First-principles data

compound	space group	functional	Voigt–Reuss–Hill shear modulus [GPa]	Hill-averaged Young's modulus [GPa]	polycrystalline Poisson's ratio ν (Hill average)	aggregate compressional wave velocity VP [km/s]	aggregate shear-wave velocity VS [km/s]	Debye temperature ΘD from the average sound velocity [K]
orthorhombic Hg₄STe₃	Pmm2, #25	r2SCAN meta-GGA	12.76	34.82	0.364	2.797	1.292	135.0